Simulation summary

Formula & System & Method & Remark & Result \\
\hline
S adatom on the mixed Al/Co-terminated CoAl(110) surface & 1.5 S atoms per nm², energetically preferred site & rev-vdW-DF2 & - & signed vertical distance of S above the clean slab's top atoms 1.54 Å; closest sulfur–cobalt contact distance 2.20 Å; closest sulfur–aluminum contact distance 2.37 Å; S Bader charge -0.88 e \\
subsurface interstitial S under the Ru(10-11) surface & 1.5 S atoms/nm², most stable site 2.15 to 4.3 Å deep & rev-vdW-DF2 & a host atom moved far off its site & signed vertical distance of S above the clean slab's top atoms -3.01 Å; closest sulfur–ruthenium contact distance 2.21 Å; S Bader charge -0.45 e \\